Calculated properties

| Compound | Symmetry | Case | Method | Remark | Result |
|---|---|---|---|---|---|
| InGaZnO4 (amorphous) | - | O atom (bonded to 2 In and 2 Ga; 2.83 Å from the defect) at an O vacancy holding one H (charge +1; as H on metal; the missing O was bonded to 1 In, 1 Ga and 1 Zn; nearest metals Ga at 1.7 Å, Zn at 2.1 Å, In at 2.3 Å, Zn at 2.8 Å and Zn at 3.0 Å) | LAK on r2SCAN geometries | such values missed their lab check; a learned potential made the glass | nuclear quadrupole coupling constant C_Q of ¹⁷O 1.77 MHz |
| near-interface oxygen vacancy in a-Al2O3/a-InGaZn4O7 | - | 1.4 Å from interface 2 in a-InGaZn4O7, coordinated by 2 In and 2 Zn | r2SCAN meta-GGA | one site in one model; one charge is only metastable; the glass itself may hold the carrier; not converged with the cell's size; a lower structure may be missing; the same calculation in HSE06 missed its lab check | trap energy ET − EV for the +2/+1 transition, with respect to the a-InGaZn4O7 valence band 1.63 eV; trap energy ET − EV for the +2/0 transition, with respect to the a-InGaZn4O7 valence band 1.35 eV |
| corundum (aluminum oxide) | - | O_i, μ_tot(q = +1) = 1 μB, μ_tot(q = 0) = 0 μB | r2SCAN meta-GGA | such values missed their lab check | accepting-mode phonon energy ħΩ for charge state +1, along the +1/0 configuration coordinate 41 meV; Franck–Condon shift dFC in charge state 0, from the geometry of charge state +1 1.68 eV; Huang–Rhys factor for lattice relaxation after the charge-state change +1 → 0, evaluated in charge state 0 28; accepting-mode phonon energy ħΩ for charge state 0, along the +1/0 configuration coordinate 53 meV; free-to-bound emission linewidth at 0 K (electron capture in charge state +1) 0.50 eV |
| reaction Ru(acac)2(CO)* → Ru(acac)(CO)* + acac* on Ru(10-15) | - | acac: acetylacetonate | RPBE//rev-vdW-DF2 | this method puts whole depositions too far uphill | ΔE_rxn (species adsorbed separately) -1.09 eV |
| cubic copper (Cu) | Fm-3m | (111) cleavage with Bi replacing Cu atoms at the fracture plane, bismuth sheet concentration 4.52/nm², equivalent to 1 in every 4 primitive planar cells, neutral supercell, split at an interlayer distance of 2.06 Å | r2SCAN meta-GGA | the guests by themselves already part the crystal | rigid-body separation energy E_sep at a crack opening of 2.2 Å 0.871 J m⁻²; unrelaxed W_sep at large separation 0.986 J m⁻² |
| lattice diffusion of Si in fcc Al | - | - | RPBE | the same calculation in r2SCAN missed its lab check | energy difference between substitutional Si and the most stable state of Si there 0.00 eV; energy of the Si_Al–V_Al pair relative to the most stable Si state there 0.59 eV |
| amorphous Ta2O5 with 4.7 OH/nm² | - | reaction BuSH → SBu* + H* (by S-H scission; BuSH = butanethiol), 1.27 nm² supercell | rev-vdW-DF2//r2SCAN+rVV10 | not checked against measurements; one patch of a glass that a learned potential made; the slab has a lower form | final-state energy with products adsorbed, relative to reactants at infinite separation -0.59 eV |
| N on O's site in amorphous In-Ga-Zn oxide (In:Ga:Zn = 2:1:1) | - | at an O site originally bonded to Ga at 1.86 Å, Ga at 1.90 Å, In at 2.05 Å | HSE06 (relaxed in HSE06) | a learned potential made the glass; not checked against measurements, and a related check on crystals missed; one site in one model | trap depth Ec − Et (0/1+) 1.15 eV; trap depth Ec − Et (1-/0) 0.31 eV; trap level Et − Ev (1-/1+) 1.78 eV; trap level Et − Ev (0/1+) 1.36 eV; trap level Et − Ev (1-/0) 2.20 eV |
| Ge-substituted InGaZnO4 (R3m, 11.1% of the In sublattice, 1.4×10²¹ cm⁻³) | - | gallium and zinc occupying different crystal layers, neutral dopant superlattice, r2SCAN cell parameters of the undoped host, SOC excluded | TASK on r2SCAN geometries | not checked against measurements | free-electron density normalized to the dopant density (n/N_dop) 1 |
| a rearranged form of fluorinated wurtzite ZnO(10-10), with F | - | 1.34 nm² cell | r2SCAN+rVV10 | - | VBM of the upper half of the slab vs. vacuum -7.57 eV; LUMO level of the upper half of the slab relative to vacuum -5.74 eV |
| 4H-silicon carbide | - | N_i, 4H polytype, neutral, 1 unpaired electron, 1e20 defects/cm³ | r2SCAN + T-matrix and Boltzmann transport | this method missed its lab check; leaves out scattering by the defect's spin or reorientation | mean phonon-defect scattering rate at 2 THz (force-constant perturbation only) 0.17 ns⁻¹; mean phonon-defect scattering rate at 3 THz (force-constant perturbation only) 1.1 ns⁻¹; mean phonon-defect scattering rate at 4 THz (force-constant perturbation only) 4.7 ns⁻¹; mean phonon-defect scattering rate at 6 THz (force-constant perturbation only) 66 ns⁻¹; mean phonon-defect scattering rate at 8 THz (force-constant perturbation only) 100 ns⁻¹; mean phonon-defect scattering rate at 12 THz (force-constant perturbation only) 66 ns⁻¹ |
| W (110), bare | - | reaction HfCp2Cl2 → Hf(C5H5)2Cl* + Cl* (HfCp2Cl2 = dichlorobis(cyclopentadienyl)hafnium) at a full inhibitor layer of acetic acid (bound by AcOH → C2H3O2* + ½ H2; 7.4 per nm²), less one molecule per cell,, 1.48 nm² supercell, gas pressure 10 Pa | transition-state theory on r2SCAN+rVV10 | not checked against measurements; a product has no bond to the surface, and might desorb; from a constrained structure, not a true saddle; the inhibitors move aside, over an unknown barrier; the product can fall back, so it assumes a further step that takes 1 s; with estimated vibrations | log10 of net reaction events per site per second at 150 °C, disregarding competing reactions -18.8; log10 of net reaction events per site per second at 250 °C, disregarding competing reactions -17.9; log10 of net reaction events per site per second at 350 °C, disregarding competing reactions -17.4 |